Calculations on MgZn2Sn5O8 (No. 25) with DFT (LDA) (remark: doubtful: it includes the strain energy of another functional's geometry) yield an alloy formation enthalpy from the P4mm parent compounds Mg3Sn5O8 and Zn3Sn5O8 of -1.041 meV atom⁻¹.